Simulation summary

Compound & System & Theory & Remark & Average length of the bonds undergoing the stretching vibration [angstrom] \\
\hline
β-Si$_3$N$_4$(10$\bar{1}$0) surface terminated with 4.5 NH$_2$ and 4.5 NH per nm² & band of the antisymmetric N-H stretch of weakly hydrogen-bonded NH2 bonded to Si (one mode per cell) at the reacting site after the step N-H* + HfCl4 → N-HfCl3* + HCl, 1.3 nm² surface cell & PBEsol & the product may have lower forms & 1.030 \\
Q³ α-cristobalite SiO$_2$(101) surface (4.9 SiOH nm⁻²) & band of the O-H stretch of weakly hydrogen-bonded OH bonded to Si (one mode per cell) at the reacting site before the step O-HfBr3* + H2S → O-HfBr2(SH)* + HBr (earlier: HfBr4 binds at O-H and loses Br as HBr), 1.6 nm² surface cell & rev-vdW-DF2 & - & 0.981 \\
bare buckled-dimer Si(100)-p(2×2) surface & band of the C-H stretch of CH bonded to two C and Hf (5 modes per cell) at the reacting site after the step HfCp(NMe2)3 → Hf(C5H5)(NMe2)2* + NMe2*, 1.2 nm² surface cell & rev-vdW-DF2 & the product may have lower forms & 1.091 \\